Q: What does r²SCAN+rVV10 give for the reaction Ti-O + HCl → Ti-Cl + H-O of one molecule with one Ti-O bond in amorphous SrTiO3 network (in the reacted configuration of a chosen 1.83 Å Ti–O bond whose attacked Ti is bonded to 5 O and whose leaving O is bonded to 2 Ti and 2 Sr at 90°, 94° and 129° to it) (remark: a learned potential made the glass; other bonds change too; the molecule falls apart with no barrier; the attacked bond doesn't fully break)?
A: The Bader charge on Ti at the site of attack is 2.22 e, the Bader charge of the leaving oxygen is -1.39 e, the net Bader charge on the reacting molecule's Cl is -0.75 e and the transferred-H Bader charge is 0.63 e.